Calculated properties

| compound | space group | method | density [g/cm³] | energy above competing phases [meV/atom] |
|---|---|---|---|---|
| cubic Ag2CoF6Na | Fm-3m | r2SCAN+U | 5.49 | 46 |